Computed values

Formula & Symmetry & Theory & Remark & Result \\
\hline
Ca5As5P3 & Cm & optPBE-vdW & doubtful & harmonic average of the effective mass of holes over crystal directions 0.581 m0 \\
Y2AgAuS4 & Pm & hybrid DFT (HSE06) & - & harmonic average of the effective mass of holes over crystal directions 0.508 m0; max. Γ phonon freq. (computed cell) 330.4 cm^-1 \\
Sr2MgTe3 & P-3m1 & GLLB-SC & - & harmonic average of the effective mass of holes over crystal directions 0.417 m0 \\
Mg4STe3 & R3m & optPBE-vdW & - & harmonic average of the effective mass of holes over crystal directions 0.485 m0 \\
CsIrSe2 & R3m & MGGAC & - & harmonic average of the effective mass of holes over crystal directions 1.018 m0 \\
Bi2S2Se & Immm & DFT-PBEsol & - & harmonic average of the effective mass of holes over crystal directions 0.222 m0; arithmetic mean of the Voigt and Reuss shear moduli 12.59 GPa; aggregate Young's modulus Y (VRH) 34.16 GPa; ν (Hill average) 0.357; longitudinal sound velocity v_l (polycrystalline) 2.988 km/s \\
BaSrWMoO8 & I-4 & DFT (r2SCAN) & - & harmonic average of the effective mass of holes over crystal directions 2.733 m0; max. Γ phonon freq. (computed cell) 939.7 cm^-1; excess enthalpy over a mechanical mixture of I-4 Ba2WMoO8 and I-4 Sr2WMoO8 10.45 meV/atom \\
ScAgF4 & P4/mmm & WC & doubtful & harmonic average of the effective mass of holes over crystal directions 4.198 m0 \\
LiYSSe & R3m & DFT-PBEsol & - & harmonic average of the effective mass of holes over crystal directions 0.759 m0; arithmetic mean of the Voigt and Reuss shear moduli 29.48 GPa; aggregate Young's modulus Y (VRH) 73.57 GPa; elastic stiffness c11 108.0 GPa; elastic stiffness c12 30.91 GPa \\
Li2SnGeS4 & Cm & BEEF-vdW & doubtful & harmonic average of the effective mass of holes over crystal directions 0.755 m0 \\
NaLi2As & R3m & DFT (r2SCAN) & doubtful & harmonic average of the effective mass of holes over crystal directions 0.385 m0 \\
LiAg3I4 & I-42m & GFN1-xTB (tight binding) & - & harmonic average of the effective mass of holes over crystal directions 0.705 m0; arithmetic mean of the Voigt and Reuss shear moduli 9.39 GPa; aggregate Young's modulus Y (VRH) 26.04 GPa; elastic stiffness c11 45.80 GPa; elastic stiffness c12 34.50 GPa \\
SrGe2Se3 & P-3m1 & SCAN & - & harmonic average of the effective mass of holes over crystal directions 0.283 m0 \\
SiSb2S4 & R-3m & r2SCAN+rVV10 & - & harmonic average of the effective mass of holes over crystal directions 0.322 m0 \\
RbCaIrH6 & F-43m & hybrid DFT (HSE06) & doubtful & harmonic average of the effective mass of holes over crystal directions 7.856 m0 \\
Ga4B2N4AsP & Cm & DFT-PBEsol & - & harmonic average of the effective mass of holes over crystal directions 0.297 m0; arithmetic mean of the Voigt and Reuss shear moduli 104.8 GPa; aggregate Young's modulus Y (VRH) 260.0 GPa; max. Γ phonon freq. (computed cell) 838.2 cm^-1; excess enthalpy over a mechanical mixture of Imm2 Ga2BN2P and Imm2 Ga2BN2As 1.559 meV/atom; ν (Hill average) 0.241 \\
YHf2TaO8 & I-4m2 & DFT-PBEsol & doubtful: two programs disagree under PBEsol & harmonic average of the effective mass of holes over crystal directions 2.309 m0 \\
NaBaAgSnTe3S & P1 & DFT-PBEsol & - & harmonic average of the effective mass of holes over crystal directions 0.777 m0; arithmetic mean of the Voigt and Reuss shear moduli 11.22 GPa; aggregate Young's modulus Y (VRH) 29.24 GPa; max. Γ phonon freq. (computed cell) 312.7 cm^-1; ν (Hill average) 0.303; longitudinal sound velocity v_l (polycrystalline) 2.730 km/s \\
Na2HfF6 & P-31m & DFT-PBEsol & doubtful: two programs disagree under PBEsol & harmonic average of the effective mass of holes over crystal directions 2.605 m0 \\
HfPtSSe3 & Pm & DFT (LDA) & doubtful: the gap is so narrow that the bands may be inverted & harmonic average of the effective mass of holes over crystal directions 0.522 m0 \\
CaBiAsO6 & P312 & DFT (r2SCAN) & - & harmonic average of the effective mass of holes over crystal directions 3.919 m0 \\
CsKHgO2 & I4mm & DFT (r2SCAN) & - & harmonic average of the effective mass of holes over crystal directions 1.703 m0 \\
InAsO4 & Cmmm & BLYP & doubtful: the gap is so narrow that the bands may be inverted & harmonic average of the effective mass of holes over crystal directions 1.543 m0 \\
ScBiV2O8 & I-4m2 & mBJ & - & harmonic average of the effective mass of holes over crystal directions 1.290 m0 \\
Ba4PbTe5 & I4/mmm & rev-vdW-DF2 & - & harmonic average of the effective mass of holes over crystal directions 0.319 m0 \\
In5P4As & Imm2 & DFT (r2SCAN) & - & harmonic average of the effective mass of holes over crystal directions 0.151 m0; arithmetic mean of the Voigt and Reuss shear moduli 33.48 GPa; aggregate Young's modulus Y (VRH) 85.93 GPa; ν (Hill average) 0.283; empirical Vickers hardness estimate 5.056 GPa \\
RbCs2P & Fm-3m & DFT (LDA) & doubtful: the gap is so narrow that the bands may be inverted & harmonic average of the effective mass of holes over crystal directions 0.852 m0 \\
In2SeBr2Cl2 & Fmmm & DFT (r2SCAN) & - & harmonic average of the effective mass of holes over crystal directions 0.451 m0; max. Γ phonon freq. (computed cell) 241.2 cm^-1; excess enthalpy over a mechanical mixture of I4/mmm In2SeCl4 and I4/mmm In2SeBr4 -0.776 meV/atom \\
Ra4SbP3H4 & R3m & DFT-PBEsol & - & harmonic average of the effective mass of holes over crystal directions 0.261 m0; arithmetic mean of the Voigt and Reuss shear moduli 15.42 GPa; aggregate Young's modulus Y (VRH) 39.46 GPa; elastic stiffness c11 56.84 GPa; elastic stiffness c12 20.63 GPa \\
MgHgZn2Te2Se2 & C2 & AM05 & - & harmonic average of the effective mass of holes over crystal directions 0.225 m0; excess enthalpy over a mechanical mixture of I-42m MgHgZn2Se4 and I-42m MgHgZn2Te4 8.536 meV/atom \\
Al2Ga3BP6 & Pmm2 & DFT (r2SCAN) & - & harmonic average of the effective mass of holes over crystal directions 0.304 m0 \\
Cu3In2RhO6 & C2/m & WC & - & harmonic average of the effective mass of holes over crystal directions 1.246 m0 \\